Relaxed structures from a DFT study of Mo substituting for Al at the Σ3 (111)[1-10] symmetric tilt grain boundary in CsCl-type NiAl

They can include metastable forms and reference structures, such as a clean host or a free molecule. Learned potentials proposed many of the starting structures, and made any amorphous part.

A bicrystal and its third vector (Al63MoNi64), relaxed in r2SCAN:
128
Lattice="8.0999 0 0 4.05 7.0148 0 0 0 27.1543" pbc="T T T"
Al 1.014 0.586 0
Al 5.065 0.585 0
Al 3.039 4.094 0
Al 7.091 4.094 0
Ni 5.065 2.924 1.18
Ni 9.115 2.924 1.181
Ni 7.089 6.432 1.181
Ni 11.14 6.432 1.181
Al 3.038 1.755 1.756
Al 7.091 1.755 1.756
Al 5.065 5.264 1.756
Al 9.115 5.263 1.759
Ni 1.015 0.586 2.589
Ni 5.065 0.587 2.578
Ni 3.04 4.093 2.578
Ni 7.089 4.093 2.578
Al 5.066 2.925 3.521
Al 9.116 2.927 3.525
Al 7.092 6.432 3.525
Al 11.14 6.432 3.525
Ni 3.044 1.758 4.287
Ni 7.089 1.758 4.287
Ni 5.067 5.261 4.287
Ni 9.117 5.264 4.291
Al 1.017 0.587 5.114
Al 5.067 0.584 5.112
Al 3.039 4.096 5.112
Al 7.094 4.096 5.112
Ni 5.067 2.926 5.965
Ni 9.117 2.927 5.982
Ni 7.093 6.433 5.982
Ni 11.141 6.433 5.982
Al 3.042 1.757 6.775
Al 7.092 1.757 6.775
Al 5.067 5.264 6.775
Al 9.117 5.264 6.787
Ni 1.017 0.587 7.587
Ni 5.067 0.589 7.587
Ni 3.043 4.094 7.587
Ni 7.09 4.094 7.587
Al 5.067 2.926 8.441
Al 9.117 2.927 8.453
Al 7.093 6.433 8.453
Al 11.141 6.433 8.453
Ni 3.038 1.754 9.254
Ni 7.097 1.755 9.254
Ni 5.068 5.269 9.254
Ni 9.117 5.264 9.301
Al 1.018 0.588 10.045
Al 5.068 0.594 10.044
Al 3.048 4.093 10.044
Al 7.088 4.093 10.044
Ni 5.069 2.927 10.966
Ni 9.119 2.941 10.986
Ni 7.107 6.427 10.986
Ni 11.132 6.427 10.986
Al 3.043 1.757 11.798
Al 7.095 1.757 11.798
Al 5.069 5.267 11.797
Al 9.119 5.265 11.83
Ni 1.019 0.589 12.382
Ni 5.069 0.628 12.4
Ni 3.078 4.077 12.4
Ni 7.061 4.077 12.4
Mo 5.069 2.927 13.577
Al 9.119 2.906 13.577
Al 7.076 6.445 13.577
Al 11.163 6.445 13.577
Ni 1.019 0.589 14.772
Ni 5.069 0.628 14.754
Ni 3.078 4.077 14.754
Ni 7.061 4.077 14.754
Al 9.119 5.265 15.324
Al 3.043 1.757 15.356
Al 7.095 1.757 15.357
Al 5.069 5.267 15.357
Ni 5.069 2.927 16.189
Ni 9.119 2.941 16.168
Ni 7.107 6.427 16.168
Ni 11.132 6.427 16.168
Al 1.018 0.588 17.109
Al 5.068 0.594 17.11
Al 3.048 4.093 17.11
Al 7.088 4.093 17.11
Ni 3.038 1.754 17.9
Ni 7.097 1.755 17.9
Ni 5.068 5.269 17.9
Ni 9.118 5.264 17.853
Al 5.067 2.926 18.713
Al 9.117 2.927 18.701
Al 7.094 6.433 18.701
Al 11.141 6.433 18.701
Ni 1.017 0.587 19.567
Ni 5.067 0.589 19.568
Ni 3.043 4.094 19.568
Ni 7.09 4.094 19.567
Al 3.042 1.757 20.379
Al 7.092 1.757 20.379
Al 5.067 5.264 20.379
Al 9.117 5.264 20.367
Ni 5.067 2.926 21.19
Ni 9.117 2.927 21.173
Ni 7.093 6.433 21.173
Ni 11.142 6.433 21.172
Al 1.017 0.587 22.04
Al 5.067 0.584 22.042
Al 3.039 4.096 22.042
Al 7.094 4.096 22.042
Ni 3.044 1.758 22.867
Ni 7.089 1.758 22.867
Ni 5.067 5.261 22.867
Ni 9.117 5.264 22.863
Al 5.066 2.925 23.633
Al 9.116 2.927 23.629
Al 7.092 6.432 23.629
Al 11.14 6.432 23.629
Ni 1.015 0.586 24.565
Ni 5.065 0.587 24.577
Ni 3.04 4.093 24.576
Ni 7.089 4.093 24.577
Al 3.038 1.755 25.399
Al 7.091 1.755 25.398
Al 5.065 5.264 25.398
Al 9.115 5.263 25.395
Ni 5.065 2.924 25.974
Ni 9.115 2.924 25.973
Ni 7.089 6.432 25.973
Ni 11.14 6.432 25.973

A bicrystal and its third vector (Al31MoNi32), relaxed in r2SCAN:
64
Lattice="4.05 0 -0.0001 0 7.0148 0 -0.0004 0 27.1807" pbc="T T T"
Al 1.015 0.584 0
Al 3.04 4.098 0
Ni 1.015 2.924 1.181
Ni 3.04 6.431 1.182
Al 3.04 1.754 1.753
Al 1.015 5.265 1.761
Ni 1.015 0.589 2.589
Ni 3.04 4.093 2.578
Al 1.015 2.927 3.525
Al 3.04 6.431 3.528
Ni 3.04 1.758 4.283
Ni 1.015 5.261 4.293
Al 1.015 0.585 5.115
Al 3.04 4.096 5.113
Ni 1.015 2.926 5.973
Ni 3.04 6.431 5.988
Al 3.04 1.755 6.77
Al 1.015 5.262 6.784
Ni 1.016 0.585 7.59
Ni 3.04 4.091 7.587
Al 1.015 2.927 8.447
Al 3.04 6.431 8.459
Ni 3.041 1.753 9.238
Ni 1.015 5.27 9.283
Al 3.04 4.091 10.049
Al 1.015 0.59 10.054
Ni 1.016 2.933 10.967
Ni 3.04 6.421 10.993
Al 3.041 1.759 11.795
Al 1.015 5.26 11.828
Ni 1.016 0.635 12.406
Ni 3.04 4.053 12.419
Mo 1.016 2.926 13.591
Al 3.04 6.46 13.591
Ni 1.016 0.634 14.775
Ni 3.041 4.053 14.763
Al 3.041 1.759 15.387
Al 1.015 5.26 15.354
Ni 1.015 2.933 16.214
Ni 3.04 6.421 16.188
Al 1.015 0.59 17.127
Al 3.04 4.091 17.133
Ni 3.04 1.753 17.944
Ni 1.015 5.27 17.899
Al 1.015 2.927 18.735
Al 3.04 6.43 18.723
Ni 1.014 0.585 19.592
Ni 3.039 4.091 19.594
Al 3.04 1.755 20.412
Al 1.014 5.262 20.398
Ni 1.015 2.926 21.209
Ni 3.039 6.431 21.193
Al 1.014 0.585 22.067
Al 3.039 4.096 22.069
Ni 3.039 1.758 22.899
Ni 1.014 5.261 22.889
Al 1.014 2.927 23.657
Al 3.039 6.431 23.654
Ni 1.014 0.589 24.592
Ni 3.039 4.093 24.603
Al 3.039 1.754 25.429
Al 1.014 5.265 25.42
Ni 1.014 2.925 26.001
Ni 3.039 6.432 25.999

A bicrystal and its third vector (Al15MoNi16), relaxed in r2SCAN:
32
Lattice="4.05 0 0 2.025 3.5074 0 0.0003 0 27.231" pbc="T T T"
Al 1.015 0.588 0.001
Ni 5.066 2.927 1.183
Al 3.041 1.758 1.756
Ni 1.016 0.588 2.588
Al 5.066 2.927 3.529
Ni 3.041 1.758 4.288
Al 1.016 0.589 5.119
Ni 5.066 2.927 5.986
Al 3.041 1.758 6.779
Ni 1.016 0.589 7.594
Al 5.067 2.928 8.46
Ni 3.042 1.759 9.255
Al 1.017 0.59 10.068
Ni 5.067 2.928 10.978
Al 3.042 1.759 11.856
Ni 1.017 0.59 12.436
Mo 5.067 2.929 13.616
Ni 1.017 0.59 14.797
Al 3.042 1.759 15.377
Ni 5.067 2.928 16.255
Al 1.017 0.59 17.165
Ni 3.041 1.758 17.977
Al 5.066 2.927 18.773
Ni 1.016 0.589 19.638
Al 3.041 1.758 20.454
Ni 5.066 2.927 21.247
Al 1.015 0.589 22.114
Ni 3.04 1.758 22.945
Al 5.065 2.927 23.704
Ni 1.015 0.588 24.645
Al 3.04 1.758 25.476
Ni 5.065 2.927 26.05
